Relaxed structures from a DFT study of interstitial H near the interface of Al2O3 on 4H-SiC(0001)

They can include metastable forms and reference structures, such as a clean host or a free molecule. Learned potentials proposed many of the starting structures, and made any amorphous part.

A periodic cell (Al50C75H5O81Si75, charge -1), relaxed in r2SCAN:
286
Lattice="11.0974 0 0 -0.4268 11.0892 0 0.2194 0.2714 24.2736" pbc="T T T"
C 8.183 0.759 0.141
C 10.318 3.061 0.233
C 7.301 3.703 0.222
C 4.284 4.406 0.187
C 6.496 6.617 0.215
C 0.454 8.174 0.193
C 5.603 9.582 0.241
C 0.039 0.081 0.309
C 5.177 1.464 0.294
C 2.219 2.28 0.346
C 8.682 8.879 0.287
C 2.641 10.307 0.257
C 1.28 5.203 0.394
C 9.459 5.946 0.443
C 3.45 7.465 0.357
Si 6.496 0.23 0.812
Si 8.603 2.482 0.793
Si 5.599 3.214 0.839
Si 4.766 6.14 0.786
Si 6.905 8.358 0.817
Si 0.917 9.878 0.849
Si 3.476 0.936 0.872
Si 0.458 1.816 0.879
Si 7.73 5.406 0.9
Si 1.701 6.974 0.896
Si 9.004 10.65 0.892
Si 2.633 3.999 0.99
Si 9.923 7.668 0.988
Si 3.93 9.179 0.975
Si 10.699 4.705 1.073
C 6.468 0.261 2.739
C 8.599 2.486 2.736
C 4.743 6.184 2.722
C 6.911 8.392 2.74
C 3.469 1.007 2.772
C 0.492 1.775 2.783
C 5.6 3.224 2.751
C 2.615 3.987 2.842
C 7.732 5.431 2.796
C 1.75 6.934 2.796
C 3.911 9.149 2.834
C 0.899 9.892 2.768
C 9.011 10.627 2.787
C 10.715 4.707 2.903
C 9.889 7.669 2.85
Si 1.761 0.522 3.398
Si 9.87 1.267 3.398
Si 6.892 1.989 3.369
Si 3.906 2.731 3.408
Si 8.995 4.196 3.44
Si 6.02 4.949 3.392
Si 3.05 5.718 3.418
Si 8.167 7.163 3.416
Si 5.196 7.903 3.389
Si 2.185 8.665 3.419
Si 10.3 9.407 3.423
Si 7.311 10.123 3.393
Si 4.339 10.877 3.412
Si 0.911 3.475 3.464
Si 0.061 6.443 3.473
C 1.765 0.522 5.301
C 9.874 1.269 5.304
C 6.887 1.996 5.284
C 3.903 2.738 5.307
C 0.917 3.478 5.342
C 9.01 4.211 5.33
C 6.025 4.959 5.296
C 3.051 5.707 5.315
C 0.063 6.439 5.35
C 8.166 7.173 5.313
C 5.187 7.907 5.296
C 2.19 8.655 5.316
C 10.302 9.404 5.316
C 7.31 10.126 5.296
C 4.329 10.877 5.306
Si 6.462 0.272 5.92
Si 3.472 1.015 5.924
Si 0.487 1.749 5.936
Si 8.584 2.489 5.934
Si 5.614 3.233 5.919
Si 2.628 3.975 5.937
Si 7.733 5.451 5.934
Si 4.758 6.192 5.936
Si 9.872 7.678 5.938
Si 6.886 8.405 5.934
Si 3.905 9.147 5.925
Si 0.913 9.888 5.933
Si 9.016 10.631 5.924
Si 10.725 4.709 5.951
Si 1.771 6.932 5.95
C 6.456 0.271 7.809
C 3.474 1.018 7.811
C 0.491 1.749 7.822
C 8.581 2.492 7.826
C 5.619 3.242 7.812
C 2.628 3.975 7.827
C 10.727 4.709 7.834
C 7.743 5.459 7.82
C 4.76 6.195 7.827
C 1.772 6.923 7.836
C 9.874 7.68 7.817
C 6.883 8.41 7.824
C 3.902 9.149 7.824
C 0.919 9.88 7.82
C 9.017 10.633 7.812
Si 8.152 0.763 8.447
Si 5.186 1.515 8.43
Si 2.202 2.249 8.448
Si 10.294 2.975 8.442
Si 10.734 11.108 8.44
Si 7.319 3.75 8.467
Si 4.338 4.468 8.45
Si 1.341 5.197 8.464
Si 9.449 5.96 8.454
Si 6.47 6.683 8.47
Si 3.478 7.425 8.463
Si 0.486 8.152 8.455
Si 8.59 8.908 8.452
Si 5.608 9.639 8.469
Si 2.622 10.386 8.452
C 8.135 0.759 10.343
C 5.186 1.529 10.301
C 10.284 2.964 10.323
C 4.338 4.465 10.348
C 9.467 5.977 10.325
C 0.496 8.14 10.349
C 8.588 8.917 10.33
C 10.741 11.095 10.325
C 2.209 2.256 10.359
C 7.328 3.772 10.39
C 1.339 5.181 10.37
C 6.476 6.683 10.358
C 3.47 7.423 10.362
C 5.599 9.638 10.381
C 2.623 10.398 10.355
Si 0.487 1.74 10.909
Si 8.569 2.48 10.906
Si 5.624 3.241 10.947
Si 0.921 9.861 10.949
Si 9.013 10.636 10.925
Si 6.421 0.282 10.984
Si 3.498 1.038 10.954
Si 2.634 3.978 10.954
Si 10.7 4.703 10.951
Si 7.797 5.52 11.049
Si 4.773 6.196 10.959
Si 1.765 6.897 10.969
Si 9.872 7.699 10.968
Si 6.888 8.405 11.011
Si 3.891 9.147 10.968
H 0.513 1.701 12.385
O 10.588 4.637 12.534
H 4.735 6.166 12.452
O 6.213 0.37 12.62
O 3.631 1.117 12.625
O 8.459 2.414 12.567
O 5.592 3.154 12.618
O 2.775 3.991 12.633
O 1.855 6.851 12.632
O 9.774 7.877 12.62
O 6.931 8.282 12.61
O 3.772 9.246 12.622
O 0.911 9.669 12.594
O 9.108 10.724 12.559
O 8.018 5.693 12.677
Al 4.288 10.84 13.504
Al 3.959 2.841 13.594
Al 8.139 7.431 13.57
Al 6.909 2.311 13.733
Al 9.352 4.097 13.667
Al 2.064 8.483 13.661
Al 10.233 9.419 13.691
Al 9.595 1.032 13.775
Al 2.587 5.422 13.916
O 10.337 2.619 14.169
O 10.557 11.123 14.404
O 7.982 1.011 14.617
O 5.089 1.859 14.637
O 7.729 3.749 14.561
O 8.753 8.912 14.612
O 2.755 10.169 14.592
O 3.924 4.357 14.741
O 2.947 7.087 14.7
O 2.104 1.754 14.818
O 0.524 8.694 14.75
O 1.27 4.591 14.923
Al 1.178 11.115 14.853
Al 0.74 2.843 15.049
O 9.747 5.237 15.047
O 5.224 10.396 15.103
O 7.624 6.836 15.232
Al 7.867 5.129 15.696
Al 6.693 11.185 15.807
Al 0.139 5.543 15.919
Al 3.893 9.621 16.053
Al 8.221 8.418 16.227
Al 4.709 1.406 16.292
Al 4.429 4.4 16.433
Al 2.937 7.178 16.455
O 11.079 2.403 16.647
O 1.055 6.876 16.638
Al 0.472 8.627 16.57
O 0.697 10.671 16.583
O 6.216 4.358 16.673
O 4.618 8.047 16.788
O 2.378 8.869 16.824
O 6.366 1.378 16.881
O 7.414 10.043 16.929
O 3.515 11.098 17.016
O 9.813 8.521 17.096
O 4.031 2.79 17.193
O 3.261 5.563 17.235
O 8.767 5.017 17.289
Al 0.326 0.918 17.516
Al 6.865 2.947 17.632
Al 9.965 3.574 17.646
O 0.248 4.759 17.557
O 7.422 7.547 17.698
O 8.527 2.516 17.876
Al 2.007 10.417 17.885
Al 5.731 7.816 18.157
Al 1.79 5.287 18.297
O 1.909 1.048 18.396
Al 8.586 6.391 18.367
O 10.158 0.24 18.492
O 0.662 9.039 18.624
Al 3.231 2.179 18.659
Al 7.204 10.33 18.73
Al 9.987 8.941 18.907
O 5.638 9.494 18.997
O 2.258 3.665 19.1
O 5.487 6.349 19.136
O 10.412 2.876 19.248
O 6.197 3.435 19.299
Al 9.193 1.493 19.367
O 9.807 7.169 19.364
O 2.791 9.867 19.353
O 7.393 0.847 19.542
O 4.578 1.144 19.569
O 1.595 6.454 19.642
H 4.222 6.988 19.629
O 8.394 9.41 19.645
O 8.107 5.458 19.781
Al 1.935 8.311 19.774
Al 4.33 10.41 19.838
Al 6.415 5.113 19.917
Al 0.801 3.187 20.02
O 3.704 7.726 20.093
Al 5.984 2.042 20.402
O 1.269 1.834 20.939
Al 9.351 6.265 20.917
O 9.675 1.063 21.123
O 10.478 9.656 21.129
O 0.528 4.428 21.169
Al 0.328 0.337 21.527
O 4.347 2.735 21.478
Al 1.37 5.992 21.453
Al 8.639 9.237 21.452
O 8.202 7.442 21.627
O 1.747 8.454 21.583
O 4.38 10.234 21.638
Al 2.814 1.673 21.819
O 7.213 2.304 21.79
O 6.401 5.126 21.767
O 3.274 5.63 21.789
O 10.854 6.856 21.756
Al 3.989 7.259 21.764
O 1.85 11.093 21.906
O 5.643 7.881 21.955
O 7.284 10.346 21.97
O 9.165 4.704 22.06
Al 8.384 0.921 22.37
Al 7.6 3.933 22.523
Al 6.856 6.771 22.528
Al 0.043 8.482 22.48
Al 3.906 4.135 22.618
Al 5.774 9.608 22.561
Al 2.782 9.803 22.624
Al 10.779 4.259 22.755
O 11.073 0.519 23.195
O 2.6 2.841 23.154
O 3.48 8.133 23.209
O 9.365 9.07 23.158
O 1.133 5.322 23.254
H 5.399 1.731 23.471
H 9.728 6.28 23.63

A periodic cell (Al50C75H5O81Si75, charge +1), relaxed in r2SCAN:
286
Lattice="11.0974 0 0 -0.4268 11.0892 0 0.2194 0.2714 24.2736" pbc="T T T"
C 8.174 0.781 0.122
C 10.32 3.062 0.222
C 7.308 3.733 0.215
C 4.276 4.424 0.176
C 6.483 6.642 0.223
C 5.586 9.615 0.173
C 0.055 0.072 0.289
C 5.17 1.502 0.313
C 3.423 7.495 0.277
C 0.45 8.177 0.252
C 8.695 8.895 0.26
C 2.584 10.459 0.289
C 2.206 2.319 0.382
C 1.287 5.216 0.378
C 9.456 5.964 0.432
Si 6.48 0.252 0.808
Si 8.6 2.506 0.797
Si 5.602 3.255 0.846
Si 4.735 6.174 0.768
Si 6.891 8.385 0.787
Si 0.453 1.823 0.888
Si 7.726 5.433 0.909
Si 1.713 6.986 0.895
Si 3.922 9.19 0.9
Si 0.873 9.885 0.898
Si 9.001 10.671 0.858
Si 3.488 1.057 0.985
Si 2.633 4.037 1.008
Si 9.914 7.675 1.014
Si 10.701 4.721 1.058
C 6.465 0.283 2.724
C 8.596 2.508 2.727
C 5.598 3.255 2.75
C 4.733 6.212 2.705
C 6.907 8.425 2.708
C 3.469 1.045 2.827
C 0.487 1.789 2.78
C 7.729 5.458 2.791
C 1.75 6.949 2.79
C 3.888 9.19 2.773
C 0.911 9.912 2.782
C 9.019 10.652 2.754
C 2.615 4.011 2.85
C 10.714 4.726 2.886
C 9.878 7.691 2.856
Si 1.753 0.546 3.424
Si 9.864 1.289 3.398
Si 6.888 2.015 3.369
Si 3.91 2.776 3.439
Si 8.992 4.221 3.438
Si 6.015 4.982 3.392
Si 3.047 5.743 3.426
Si 8.155 7.189 3.415
Si 5.184 7.934 3.36
Si 2.186 8.678 3.418
Si 10.296 9.428 3.427
Si 7.313 10.149 3.38
Si 4.341 10.897 3.415
Si 0.907 3.497 3.466
Si 0.058 6.461 3.473
C 1.758 0.545 5.31
C 9.867 1.29 5.297
C 6.88 2.019 5.277
C 3.901 2.767 5.32
C 0.91 3.499 5.339
C 9.004 4.235 5.322
C 6.018 4.986 5.29
C 3.045 5.731 5.315
C 0.056 6.461 5.344
C 8.155 7.2 5.305
C 5.176 7.938 5.271
C 2.188 8.677 5.308
C 10.297 9.428 5.311
C 7.308 10.151 5.28
C 4.325 10.896 5.301
Si 6.458 0.294 5.918
Si 3.469 1.038 5.931
Si 0.478 1.773 5.942
Si 8.578 2.512 5.933
Si 5.612 3.26 5.925
Si 2.62 4.001 5.944
Si 7.726 5.476 5.931
Si 4.752 6.22 5.931
Si 9.864 7.7 5.936
Si 6.876 8.431 5.925
Si 3.899 9.169 5.927
Si 0.909 9.908 5.938
Si 9.01 10.654 5.925
Si 10.718 4.731 5.953
Si 1.765 6.954 5.952
C 6.448 0.292 7.805
C 3.467 1.04 7.813
C 0.482 1.772 7.824
C 8.574 2.515 7.821
C 5.614 3.266 7.812
C 2.619 3.998 7.828
C 10.719 4.732 7.833
C 7.736 5.484 7.813
C 4.752 6.221 7.821
C 1.762 6.947 7.833
C 9.865 7.703 7.813
C 6.872 8.432 7.814
C 3.892 9.171 7.822
C 0.911 9.901 7.82
C 9.007 10.656 7.809
Si 8.142 0.786 8.445
Si 5.179 1.537 8.431
Si 10.286 2.998 8.444
Si 4.33 4.493 8.446
Si 8.578 8.929 8.447
Si 10.724 11.129 8.439
Si 2.194 2.272 8.452
Si 7.315 3.775 8.461
Si 1.333 5.22 8.463
Si 9.44 5.983 8.452
Si 6.462 6.706 8.466
Si 3.468 7.446 8.46
Si 0.476 8.174 8.456
Si 5.598 9.659 8.466
Si 2.613 10.41 8.456
C 8.119 0.782 10.343
C 5.178 1.55 10.304
C 10.273 2.987 10.327
C 4.329 4.487 10.343
C 9.457 6 10.326
C 8.572 8.937 10.327
C 10.727 11.117 10.322
C 2.199 2.278 10.364
C 7.323 3.799 10.38
C 1.332 5.204 10.367
C 6.468 6.702 10.358
C 3.457 7.44 10.359
C 0.484 8.163 10.351
C 5.585 9.652 10.377
C 2.611 10.423 10.364
Si 0.475 1.761 10.909
Si 8.556 2.505 10.899
Si 5.622 3.267 10.927
Si 10.696 4.729 10.947
Si 8.997 10.657 10.911
Si 6.405 0.293 10.986
Si 3.489 1.066 10.964
Si 2.626 4.002 10.952
Si 7.789 5.541 11.048
Si 4.763 6.217 10.958
Si 1.752 6.917 10.967
Si 9.859 7.722 10.966
Si 6.873 8.422 11.011
Si 3.875 9.16 10.962
Si 0.905 9.884 10.951
H 0.503 1.71 12.386
O 10.599 4.683 12.534
H 4.723 6.188 12.451
O 9.079 10.745 12.548
O 6.177 0.343 12.619
O 3.634 1.157 12.648
O 8.437 2.457 12.565
O 5.609 3.199 12.602
O 2.774 4.017 12.636
O 1.831 6.87 12.635
O 9.75 7.902 12.623
O 6.912 8.285 12.614
O 3.738 9.247 12.619
O 0.877 9.692 12.601
O 8.018 5.701 12.691
Al 4.237 10.825 13.462
Al 4.015 2.91 13.568
Al 9.349 4.143 13.645
Al 8.128 7.442 13.565
Al 9.574 1.077 13.737
Al 6.906 2.386 13.747
Al 2.005 8.493 13.665
Al 10.179 9.461 13.671
Al 2.551 5.439 13.915
O 10.321 2.655 14.136
O 10.49 11.151 14.408
O 7.968 1.053 14.596
O 7.734 3.789 14.595
O 8.71 8.933 14.609
O 2.706 10.16 14.601
O 5.157 1.975 14.658
O 3.931 4.41 14.732
O 2.87 7.101 14.728
O 0.466 8.766 14.77
O 2.048 1.712 14.886
Al 1.101 11.089 14.867
Al 0.709 2.826 15.04
O 1.263 4.575 14.959
O 9.749 5.276 15.041
O 5.14 10.464 15.12
O 7.616 6.863 15.297
Al 7.938 5.154 15.717
Al 6.672 11.187 15.721
Al 0.132 5.516 15.96
Al 3.81 9.626 16.049
Al 8.168 8.426 16.203
Al 4.741 1.387 16.253
Al 4.436 4.409 16.414
Al 2.825 7.17 16.48
O 10.953 2.394 16.619
O 0.96 6.908 16.637
Al 0.375 8.64 16.584
O 0.584 10.691 16.617
O 6.228 4.4 16.766
O 4.528 8.005 16.806
O 6.408 1.353 16.92
O 2.312 8.894 16.851
O 7.346 10.024 16.86
O 3.475 11.127 17.03
O 4.063 2.788 17.145
O 9.697 8.508 17.159
O 8.876 5.057 17.305
O 3.245 5.549 17.269
Al 0.222 0.957 17.563
O 0.324 4.72 17.63
Al 6.84 2.959 17.695
Al 10.039 3.562 17.726
O 7.297 7.497 17.85
Al 1.923 10.455 17.854
O 8.524 2.637 18.095
Al 5.565 7.779 18.206
O 1.839 1.109 18.377
Al 1.862 5.183 18.403
Al 8.674 6.442 18.353
O 9.608 11.201 18.518
Al 3.271 2.131 18.576
O 0.589 9.083 18.61
Al 7.02 10.456 18.574
O 5.518 9.516 18.863
Al 9.935 9.17 18.959
O 10.652 2.581 19.196
O 2.368 3.572 19.197
H 7.714 8.431 19.158
Al 9.149 1.485 19.409
O 6.153 3.477 19.362
O 9.761 7.314 19.433
O 2.675 10.013 19.369
O 4.597 1.203 19.481
O 5.337 6.48 19.531
O 8.063 9.281 19.536
O 7.374 0.837 19.564
O 1.666 6.442 19.68
Al 4.282 10.49 19.686
O 8.143 5.506 19.766
Al 1.752 8.426 19.841
Al 6.468 5.133 19.945
Al 1.011 2.836 20.105
Al 5.885 2.088 20.48
O 3.335 8.133 20.629
O 10.099 9.796 20.801
Al 9.424 6.3 20.932
O 1.515 1.369 21.037
Al 4.395 6.904 21.091
O 9.617 1.21 21.204
O 0.658 4.174 21.18
Al 1.507 5.792 21.422
O 4.506 10.327 21.441
Al 11.15 0.274 21.482
O 1.298 9.124 21.53
Al 8.558 9.192 21.495
O 4.409 2.566 21.609
O 3.409 5.463 21.599
O 11.019 6.843 21.731
O 8.252 7.423 21.688
O 7.192 2.351 21.795
O 6.447 5.16 21.779
O 5.712 7.89 21.859
O 9.244 4.712 22.023
O 7.292 10.36 21.957
Al 2.969 1.446 22.135
Al 2.991 9.342 22.052
Al 8.263 0.966 22.387
Al 7.653 3.968 22.528
Al 5.755 9.612 22.486
Al 3.926 4.066 22.63
Al 6.867 6.791 22.575
Al 0.063 8.435 22.632
Al 10.838 4.196 22.74
O 2.739 10.962 23.033
O 0.366 0.345 23.135
O 3.479 8.023 23.119
O 9.438 9.122 23.107
O 2.588 2.824 23.177
O 1.22 5.262 23.216
H 5.364 1.764 23.493
H 9.722 6.281 23.618

A periodic cell (Al50C75H5O81Si75, charge +1), relaxed in r2SCAN:
286
Lattice="11.0974 0 0 -0.4268 11.0892 0 0.2194 0.2714 24.2736" pbc="T T T"
C 8.176 0.777 0.123
C 10.326 3.057 0.228
C 7.312 3.727 0.218
C 4.28 4.419 0.18
C 6.484 6.642 0.216
C 0.446 8.182 0.22
C 5.588 9.613 0.187
C 0.06 0.068 0.297
C 5.174 1.498 0.316
C 3.437 7.492 0.284
C 8.686 8.894 0.253
C 2.59 10.455 0.293
C 2.21 2.316 0.384
C 1.292 5.215 0.38
C 9.46 5.959 0.425
Si 6.484 0.251 0.814
Si 8.605 2.502 0.799
Si 4.742 6.169 0.774
Si 6.895 8.383 0.793
Si 0.458 1.819 0.894
Si 5.605 3.251 0.85
Si 7.73 5.432 0.904
Si 1.711 6.991 0.878
Si 3.925 9.187 0.912
Si 0.875 9.878 0.894
Si 9.002 10.663 0.857
Si 3.492 1.054 0.988
Si 2.637 4.035 1.01
Si 9.915 7.677 0.996
Si 10.705 4.72 1.058
C 6.469 0.281 2.728
C 8.599 2.505 2.727
C 4.738 6.209 2.708
C 6.909 8.423 2.711
C 3.473 1.043 2.829
C 0.491 1.786 2.783
C 5.603 3.253 2.752
C 7.732 5.456 2.787
C 1.754 6.951 2.779
C 9.882 7.69 2.844
C 3.892 9.188 2.78
C 0.915 9.908 2.78
C 9.023 10.65 2.753
C 2.618 4.009 2.851
C 10.718 4.725 2.885
Si 1.757 0.542 3.424
Si 9.868 1.287 3.398
Si 6.892 2.013 3.371
Si 3.913 2.774 3.44
Si 8.996 4.22 3.435
Si 6.019 4.98 3.393
Si 3.049 5.743 3.422
Si 8.161 7.188 3.411
Si 5.188 7.932 3.363
Si 2.188 8.676 3.418
Si 10.3 9.425 3.422
Si 7.317 10.147 3.38
Si 4.345 10.896 3.418
Si 0.91 3.496 3.466
Si 0.062 6.462 3.466
C 1.761 0.544 5.309
C 9.871 1.289 5.296
C 6.884 2.018 5.278
C 3.904 2.766 5.32
C 0.913 3.498 5.338
C 9.008 4.233 5.319
C 6.022 4.985 5.29
C 3.047 5.731 5.312
C 0.06 6.46 5.338
C 8.159 7.199 5.301
C 5.18 7.937 5.272
C 2.191 8.676 5.308
C 10.3 9.427 5.307
C 7.311 10.149 5.28
C 4.328 10.895 5.303
Si 6.462 0.293 5.918
Si 3.471 1.037 5.931
Si 0.481 1.772 5.94
Si 8.582 2.51 5.93
Si 5.615 3.259 5.923
Si 2.623 4.001 5.942
Si 10.721 4.731 5.949
Si 7.73 5.475 5.928
Si 4.754 6.219 5.929
Si 1.768 6.954 5.949
Si 9.868 7.699 5.932
Si 6.88 8.43 5.923
Si 3.902 9.168 5.927
Si 0.912 9.907 5.936
Si 9.014 10.653 5.922
C 6.45 0.291 7.804
C 3.469 1.04 7.812
C 0.485 1.772 7.822
C 8.577 2.513 7.818
C 5.617 3.265 7.81
C 2.622 3.998 7.825
C 10.722 4.731 7.829
C 7.74 5.483 7.809
C 4.754 6.221 7.819
C 1.766 6.947 7.832
C 9.869 7.703 7.808
C 6.875 8.432 7.813
C 3.895 9.171 7.823
C 0.914 9.901 7.819
C 9.01 10.655 7.806
Si 8.144 0.785 8.442
Si 5.181 1.536 8.429
Si 2.196 2.273 8.449
Si 10.289 2.998 8.44
Si 4.333 4.493 8.443
Si 9.444 5.983 8.447
Si 8.581 8.928 8.442
Si 10.726 11.13 8.437
Si 7.319 3.774 8.455
Si 1.336 5.221 8.46
Si 6.465 6.705 8.463
Si 3.471 7.447 8.461
Si 0.479 8.175 8.454
Si 5.601 9.658 8.466
Si 2.616 10.411 8.456
C 8.119 0.78 10.339
C 5.179 1.552 10.303
C 10.274 2.986 10.323
C 4.332 4.488 10.338
C 9.462 6 10.319
C 0.487 8.165 10.35
C 8.575 8.936 10.321
C 10.727 11.118 10.32
C 2.199 2.282 10.36
C 7.327 3.796 10.37
C 1.334 5.207 10.363
C 6.471 6.7 10.354
C 3.459 7.442 10.362
C 5.586 9.652 10.379
C 2.612 10.426 10.364
Si 0.476 1.762 10.908
Si 8.557 2.501 10.895
Si 5.627 3.269 10.917
Si 2.627 4.005 10.946
Si 10.699 4.728 10.941
Si 0.906 9.888 10.949
Si 8.997 10.654 10.906
Si 6.404 0.294 10.987
Si 3.488 1.072 10.962
Si 7.794 5.535 11.035
Si 4.767 6.217 10.956
Si 1.754 6.92 10.968
Si 9.862 7.722 10.96
Si 6.878 8.42 11.006
Si 3.876 9.165 10.966
H 0.504 1.71 12.385
H 4.73 6.188 12.448
O 10.607 4.676 12.527
O 9.069 10.736 12.545
O 6.17 0.349 12.621
O 3.627 1.175 12.646
O 8.432 2.445 12.56
O 5.62 3.21 12.593
O 2.776 4.027 12.63
O 1.832 6.877 12.638
O 9.753 7.9 12.616
O 6.921 8.281 12.607
O 3.732 9.261 12.626
O 0.879 9.703 12.599
O 8.029 5.681 12.675
Al 4.034 2.941 13.547
Al 4.224 10.851 13.47
Al 9.345 4.144 13.632
Al 8.131 7.424 13.553
Al 9.552 1.077 13.734
Al 6.902 2.377 13.747
Al 2.017 8.513 13.657
Al 10.153 9.461 13.67
Al 2.542 5.449 13.915
O 10.31 2.651 14.129
O 10.444 11.144 14.424
O 7.952 1.042 14.599
O 5.14 1.984 14.64
O 7.731 3.779 14.593
O 8.723 8.892 14.628
O 2.699 10.174 14.608
O 3.927 4.423 14.723
O 2.874 7.118 14.732
O 0.472 8.819 14.77
O 1.993 1.67 14.933
Al 1.052 11.048 14.879
Al 0.688 2.822 15.047
O 1.26 4.571 14.958
O 9.75 5.278 15.018
O 7.59 6.833 15.233
O 5.118 10.501 15.151
Al 7.939 5.153 15.698
Al 6.666 11.193 15.754
Al 0.122 5.514 15.958
Al 3.78 9.65 16.06
Al 4.739 1.387 16.237
Al 8.146 8.362 16.211
Al 4.419 4.411 16.409
Al 2.801 7.188 16.483
O 10.904 2.424 16.628
O 0.942 6.921 16.608
Al 0.344 8.643 16.577
O 0.508 10.671 16.654
O 6.203 4.418 16.772
O 2.275 8.913 16.846
O 6.407 1.4 16.896
O 4.506 8.062 16.857
O 7.365 10.012 16.857
O 4.038 2.784 17.127
O 3.449 11.148 17.052
O 9.69 8.466 17.189
O 8.895 5.077 17.273
O 3.242 5.566 17.265
Al 0.144 0.969 17.541
O 0.345 4.728 17.627
Al 6.804 2.981 17.699
Al 10.028 3.612 17.739
O 7.286 7.405 17.713
Al 1.878 10.452 17.867
O 8.481 2.763 18.168
Al 5.617 7.677 18.16
O 9.789 0.304 18.418
O 1.77 1.098 18.389
Al 1.877 5.172 18.413
Al 8.592 6.397 18.37
Al 3.247 2.098 18.548
Al 7.686 10.582 18.525
O 0.574 9.048 18.66
Al 9.941 8.837 19.037
O 5.597 9.344 19.052
O 10.635 2.649 19.235
O 2.375 3.552 19.189
O 2.715 9.98 19.326
O 6.096 3.453 19.366
O 9.837 7.092 19.411
O 4.585 1.185 19.469
Al 9.099 1.667 19.493
O 5.336 6.439 19.522
O 7.402 0.833 19.55
O 8.198 9.259 19.575
O 1.703 6.438 19.687
Al 4.304 10.495 19.684
O 8.094 5.453 19.777
Al 1.802 8.409 19.849
H 6.243 9.183 19.769
Al 6.43 5.088 19.969
Al 1.023 2.834 20.114
Al 5.888 2.052 20.469
O 3.383 8.134 20.633
O 10.195 9.719 20.879
O 1.522 1.358 21.039
Al 9.428 6.22 20.951
Al 4.42 6.89 21.093
O 9.635 1.193 21.219
O 0.683 4.172 21.19
Al 1.512 5.799 21.434
Al 8.543 9.183 21.42
O 4.533 10.332 21.435
Al 11.166 0.253 21.496
O 1.36 9.093 21.532
O 4.42 2.543 21.616
O 3.424 5.46 21.608
O 11.024 6.836 21.731
O 8.294 7.385 21.686
O 7.213 2.339 21.776
O 6.435 5.146 21.801
O 5.761 7.901 21.817
O 7.282 10.351 21.949
O 9.256 4.661 22.019
Al 2.976 1.436 22.142
Al 3.026 9.331 22.062
Al 8.265 0.941 22.393
Al 7.65 3.95 22.536
Al 5.762 9.606 22.512
Al 3.937 4.056 22.633
Al 6.893 6.791 22.567
Al 0.029 8.479 22.573
Al 10.861 4.177 22.749
O 2.766 10.951 23.035
O 0.401 0.341 23.144
O 3.557 8.028 23.121
O 9.396 9.134 23.1
O 2.594 2.817 23.178
O 1.232 5.253 23.221
H 5.368 1.761 23.496
H 9.734 6.277 23.611
